Simulation summary

LDA gives the (1 0 0) surface plane of SrHF (P4/nmm, tetragonal) (slab thickness = 14.3 Å) (remark: doubtful: it includes the strain energy of another functional's geometry) a surface formation energy of 0.62 J m⁻².
HSE06 predicts that the (0001) surface plane of Sn2AuPd3Sb6 (R-3, rhombohedral) (slab thickness = 3.8 Å) (remark: doubtful: it includes the strain energy of another functional's geometry) has a surface formation energy of 0.39 J m⁻².
vdW-DF-cx gives the (0001) surface of Ti4Co3 (P63/m) (10.5 Å film) (remark: doubtful: it includes the strain energy of another functional's geometry) a surface formation energy of 2.64 J m⁻².
HSE06 gives CuRh3Sc4 (P4/mmm, tetragonal) a density of states N(E) averaged over approximately E_F ± 0.4 eV of 0.337 states/eV per atom.
PET-OMat-S+D3(BJ) (machine-learned potential) predicts that the (11-20) surface plane of Cs3Cl2Br (P-3m1, trigonal) (slab thickness = 12.4 Å) has a surface formation energy of 0.25 J m⁻².
vdW-DF3-opt1 predicts that Cd3Zn5S2Se4Te2 (Cm, monoclinic) (remark: doubtful: the gap is so narrow that the bands may be inverted) has a m_e* of 0.06 m0.
r²SCAN+D3(BJ) gives Ga2In2Se5Te (Cm, monoclinic) a mean atomic volume of 26.8 Å³ per atom.
TASK gives RhLiS2 (P-3m1, trigonal) a harmonic average of the effective mass of holes over crystal directions of 1.127 m0.
r2SCAN predicts that the (010) surface of Ge3Se2Te (P21/m) (10.1 Å film) has an IP of 4.79 eV.
mBEEF predicts that the V_Rb⁰ defect in HfAg2RbCsSe4 (P2, monoclinic) (pure-element reservoirs, 36-atom supercell) (remark: doubtful: it includes the strain energy of another functional's geometry) has a formation energy of 3.03 eV.
HSE06 predicts that Zr substituting for Ti (next to 8 Ti, 2 W and 4 Zn) in Ti5WZn2 (I4/mmm) (1 in 20) has a density of states N(E) averaged over approximately E_F ± 0.4 eV of 0.826 states/eV per atom.
HSE06 gives GaFeLa2C (P4/mmm, tetragonal) a computed E_g of 0.00 eV.
r2SCAN gives a sheet of ScOI an IP of 6.05 eV.
HSE06 predicts that Pb7Se3Te4 (P1, triclinic) has a computed largest eigenvalue gap in the neighborhood of the Fermi level of 0.914 eV and a computed E_LUMO − E_HOMO of 0.914 eV.
PBEsol gives the Pt_Al⁰ defect in Al4Pt4Sr3 (I-42m, tetragonal) (33 atoms/cell) a density of states N(E) averaged over approximately E_F ± 0.4 eV of 0.430 states/eV per atom.
PBEsol predicts that Cr4Mo2V3 (P-3m1, trigonal) has a computed E_g of 0.00 eV.